Calculated properties

crystal  space group  system  functional  smallest-magnitude principal value of the ¹⁴N hyperfine tensor [MHz]  nitrogen-14 hyperfine interaction tensor eigenvalue with the middle absolute value [MHz]  largest-magnitude principal value of the ¹⁴N hyperfine tensor [MHz]  core-polarization contribution to the ¹⁴N isotropic hyperfine coupling constant [MHz]
wurtzite AlN  P63mc  Li on Al's site next to Ti on Al's site, charge 0, spin 1/2, about Cs symmetry, nucleus: N with 4 Al at 1.89 to 1.91 Å, 2.88 Å from the atom with the most spin, mean of 2 alike  hybrid DFT (HSE06)  1.10  1.14  8.52  -2.29
α-gallium nitride  -  In-Cd pair (In_Ga–Cd_Ga), charge 0, spin 1/2, about Cs symmetry, nucleus: N with 2 Ga at 1.89 Å, 1 In at 2.11 Å and 1 Cd at 2.14 Å, 3.39 Å from the atom with the most spin  hybrid DFT (HSE06)  -0.25  -0.38  22.1  -7.66